First-principles data

Task: estimate the DFT (r2SCAN) result for an In atom (bonded to 4 O and 1 H; to 5 O without the defect; 1.82 Å from the defect) at an O vacancy holding two H (charge 0; as two H on metals; the missing O was bonded to 2 In, 1 Ga and 1 Zn; nearest metals In at 2.1 Å, Zn at 2.2 Å, Ga at 2.3 Å, In at 2.6 Å and Zn at 3.0 Å) in InGaZnO4 with an amorphous structure (remark: such values missed their lab check, which had only other elements; a learned potential made the glass).
Answer: quadrupole coupling C_Q of ¹¹⁵In -170 MHz and field-gradient asymmetry η 0.67